First-principles data

ZnNiRh₄, (100)-oriented film, ~13 Å thick, indexed on the ordered crystal's axes, outermost Ni replaced by Pt by GGA-PBEsol → mean distance to the nearest neighbour 2.592 Å, height between the outermost atoms 11.22 Å, distance from a replaced site to the nearest atom of the rest of the film 2.639 Å
(112̄0)-oriented Zn₃CdSe₂Te₂ surface (space group #160), 6.3 Å thin film by HSE → mean distance to the nearest neighbour 2.514 Å, distance between the film's outermost nuclei 4.735 Å, shortest distance between two atoms 2.393 Å
GeBiSbTe₄ (space group #6), nanosheet, 2L by r2SCAN+rVV10 → mean distance to the nearest neighbour 2.951 Å, height between the outermost atoms 25.50 Å, mean spacing of the layers 14.28 Å
MgIr2In (space group Fm-3m), (110) surface, 4.5 Å film by r²SCAN → mean distance to the nearest neighbour 2.642 Å, distance between the film's outermost nuclei 3.190 Å, shortest distance between two atoms 2.583 Å
(101̄1)-oriented Pd₃Te₄ surface (space group #166), 3.5 Å thin film by r²SCAN → mean distance to the nearest neighbour 2.578 Å, distance between the film's outermost nuclei 1.630 Å, shortest distance between two atoms 2.543 Å
(0 1 0)-oriented InAuPt₂La₃Mg₂ surface (space group #38), 6.6 Å thin film by r²SCAN → mean distance to the nearest neighbour 2.864 Å, distance between the film's outermost nuclei 5.277 Å, shortest distance between two atoms 2.819 Å
(112̄0)-oriented CoSnMgF₆ surface (space group #149), 8.0 Å thin film by HSE → mean distance to the nearest neighbour 2.000 Å, distance between the film's outermost nuclei 7.216 Å, shortest distance between two atoms 1.928 Å
Ni2SnTe2 (space group P63/mmc), sheet, 1 layer by r2SCAN+D3(BJ) → mean distance to the nearest neighbour 2.548 Å, height between the outermost atoms 5.317 Å, lattice constant a 3.788 Å
Zr3Pt2PdZn3 (space group P-62m), (10-10) surface, 12.4 Å film by r²SCAN → mean distance to the nearest neighbour 2.644 Å, distance between the film's outermost nuclei 10.67 Å, shortest distance between two atoms 2.573 Å
Bi3SeS3 (space group P21/m), (010) surface, 3.8 Å film by GGA-PBEsol → mean distance to the nearest neighbour 2.590 Å, distance between the film's outermost nuclei 2.108 Å, shortest distance between two atoms 2.504 Å
(112̄0)-oriented NiFe₂Mn surface (space group #166), 3.6 Å thin film by GGA-PBEsol (remark: doubtful) → mean distance to the nearest neighbour 2.395 Å, distance between the film's outermost nuclei 2.712 Å, shortest distance between two atoms 2.326 Å
(0 1 0)-oriented FeTiSi surface (space group #62), 3.9 Å thin film by GGA-PBEsol → mean distance to the nearest neighbour 2.310 Å, distance between the film's outermost nuclei 2.060 Å, shortest distance between two atoms 2.282 Å
(1 1 0)-oriented MnMoAs surface (space group #216), 5.9 Å thin film by r²SCAN (remark: doubtful) → mean distance to the nearest neighbour 2.441 Å, distance between the film's outermost nuclei 4.264 Å, shortest distance between two atoms 2.391 Å
(0 1 0)-oriented Bi₂Te₂Se surface (space group #11), 10.8 Å thin film by HSE → mean distance to the nearest neighbour 2.816 Å, distance between the film's outermost nuclei 10.08 Å, shortest distance between two atoms 2.619 Å
(112̄0)-oriented AgLa₂Si₃ surface (space group #187), 8.4 Å thin film by r²SCAN → mean distance to the nearest neighbour 2.648 Å, distance between the film's outermost nuclei 6.490 Å, shortest distance between two atoms 2.367 Å
(101̄0)-oriented Co₅Fe surface (space group #189), 14.8 Å thin film by GGA-PBEsol → mean distance to the nearest neighbour 2.403 Å, distance between the film's outermost nuclei 13.38 Å, shortest distance between two atoms 2.342 Å